First-principles data

eta-carbide-type Ti4Ni2O by r2SCAN → mean Ti on-site force constant 169 N/m, mean Ni on-site force constant 119 N/m, mean O on-site force constant 190 N/m
Tl5Se2I (#140) by r2SCAN+rVV10 → mean Tl on-site force constant 30 N/m, mean Se on-site force constant 42 N/m, mean I on-site force constant 33 N/m
IrTe6Cl3 (#167) by r2SCAN+rVV10 → mean Ir on-site force constant 266 N/m, mean Te on-site force constant 130 N/m, mean Cl on-site force constant 36 N/m
LaCeN2 (#166) by r2SCAN → mean La on-site force constant 139 N/m, mean Ce on-site force constant 166 N/m, mean N on-site force constant 64 N/m
eitelite Na2Mg(CO3)2 by r2SCAN → mean Na on-site force constant 56 N/m, mean Mg on-site force constant 164 N/m, mean C on-site force constant 911 N/m, mean O on-site force constant 398 N/m
PbUO4 (#57) by r2SCAN → mean Pb on-site force constant 77 N/m, mean U on-site force constant 619 N/m, mean O on-site force constant 142 N/m
CoCr2Se4 (#12) by r2SCAN → mean Co on-site force constant 62 N/m, mean Cr on-site force constant 156 N/m, mean Se on-site force constant 132 N/m
Na3PaSn2S6 (C2/m) by r2SCAN → mean Na on-site force constant 27 N/m, mean Pa on-site force constant 251 N/m, mean Sn on-site force constant 58 N/m, mean S on-site force constant 76 N/m
Ba2CuO2F (R-3m) by r2SCAN → mean Ba on-site force constant 100 N/m, mean Cu on-site force constant 207 N/m, mean O on-site force constant 156 N/m, mean F on-site force constant 29 N/m
trigonal Se (#152) by r2SCAN+rVV10 → mean Se on-site force constant 105 N/m
Cs2AgNbSe4 (#70) by r2SCAN+rVV10 → mean Cs on-site force constant 26 N/m, mean Ag on-site force constant 66 N/m, mean Nb on-site force constant 349 N/m, mean Se on-site force constant 113 N/m
Ca2Ta2O7 (Fd-3m) by r2SCAN → mean Ca on-site force constant 101 N/m, mean Ta on-site force constant 484 N/m, mean O on-site force constant 216 N/m
LiU3O8 (#38) by r2SCAN+U → mean Li on-site force constant 60 N/m, mean U on-site force constant 415 N/m, mean O on-site force constant 147 N/m
GaS (#12) by r2SCAN+rVV10 → mean Ga on-site force constant 169 N/m, mean S on-site force constant 143 N/m
Na2TiOS2 (#14) by r2SCAN → mean Na on-site force constant 33 N/m, mean Ti on-site force constant 410 N/m, mean O on-site force constant 207 N/m, mean S on-site force constant 116 N/m
beta-TcCl3 by r2SCAN+rVV10 → mean Tc on-site force constant 310 N/m, mean Cl on-site force constant 119 N/m
Na5Pr4Ge4O16F (#82) by r2SCAN → mean Na on-site force constant 36 N/m, mean Pr on-site force constant 235 N/m, mean Ge on-site force constant 602 N/m, mean O on-site force constant 217 N/m, mean F on-site force constant 70 N/m
Ag2CdSnS4 (#31) by r2SCAN+rVV10 → mean Ag on-site force constant 49 N/m, mean Cd on-site force constant 91 N/m, mean Sn on-site force constant 224 N/m, mean S on-site force constant 129 N/m
CoPO4 (#20) by r2SCAN+U → mean Co on-site force constant 327 N/m, mean P on-site force constant 926 N/m, mean O on-site force constant 343 N/m
D022 TaAl3 by r2SCAN → mean Ta on-site force constant 260 N/m, mean Al on-site force constant 143 N/m
BaCa4Te5 (#12) by r2SCAN+rVV10 → mean Ba on-site force constant 79 N/m, mean Ca on-site force constant 58 N/m, mean Te on-site force constant 69 N/m
Ag2AsPS4 (#1) by r2SCAN+rVV10 → mean Ag on-site force constant 59 N/m, mean As on-site force constant 173 N/m, mean P on-site force constant 203 N/m, mean S on-site force constant 141 N/m
BaY2GeN4 (Cmcm) by r2SCAN → mean Ba on-site force constant 102 N/m, mean Y on-site force constant 206 N/m, mean Ge on-site force constant 372 N/m, mean N on-site force constant 177 N/m
CoGeTeO6 (P-31c) by r2SCAN+U → mean Co on-site force constant 122 N/m, mean Ge on-site force constant 444 N/m, mean Te on-site force constant 773 N/m, mean O on-site force constant 264 N/m